{"compound": "FeNi7Rh2", "space_group": "P-1, triclinic", "method": "DFT (r2SCAN)", "Fe-site Vzz [×10²¹ V/m²]": -2.27, "iron electric field gradient (EFG) asymmetry parameter": 0.34, "Rh-site Vzz [×10²¹ V/m²]": 1.56, "rhodium electric field gradient (EFG) asymmetry parameter": 0.03}